Calculated properties

- La5RuSn2 (Pbam), (010) surface, 6.2 Å film: HSE06 work function 2.82 eV
- Pt2AgGa (P4/mmm), Al substituting for Ga, 1 in 8: PBEsol substitution energy -0.99 eV
- AlLaO3(010) surface (C2/c, no. 15), 9.8 Å slab: TM electron affinity 2.46 eV
- As2Co2Mg (Fmmm, no. 69): PBEsol+DMFT largest lasting moment of a d shell in the paramagnet 0.281 μB, largest instantaneous moment of a d shell 1.375 μB, mass enhancement of the quasiparticles 1.514
- orthorhombic MgGeN2 (Pna21), Pd substituting for Ge, 1 in 8: r²SCAN net spin moment of the cell 1.999 μB, largest spin moment on one atom 0.806 μB
- epsilon-Al8Fe5: optB86b-vdW density of states within about 0.4 eV of the Fermi level 0.569 states/eV per atom, spin polarisation near the Fermi level -52.19 %, largest spin moment on one atom 1.781 μB
- Au2SbSn(11-20) surface (R3m, no. 160), 4.1 Å slab: vdW-DF-cx calculated band gap 0.00 eV
- Ca2Cu4Ge3Pt (C222, no. 21), aluminum atom occupying a germanium lattice site (Al_Ge) (4-fold site), site fraction 1/9: BEEF-vdW density of states within about 0.4 eV of the Fermi level 0.414 states/eV per atom
- AlPt3Y2 (P6_3/mmc, no. 194): PET-OMAD-S (machine-learned potential) shear modulus (Hill average) 59.47 GPa, Young's modulus (Hill average) 155.9 GPa, elastic constant C11 239.3 GPa, elastic constant C12 80.48 GPa, elastic constant C13 89.37 GPa, elastic constant C33 239.8 GPa
- ordered Hf0.25Zr0.5Ti0.25S2 (Cm, no. 8), neutral hafnium on the zirconium site (Hf_Zr) (site 2 of 2), 24-atom supercell: HLE16 calculated widest gap near the Fermi level 0.640 eV, calculated gap between filled and empty levels 0.640 eV
- K2PbSeTe(010) surface (P2_1/m, no. 11), 13.5 Å slab: TASK ionization potential 3.96 eV
- SrCa2Mg2Ga2 (R-3m), (11-20) surface, 12.1 Å film: r²SCAN surface energy 0.82 J/m2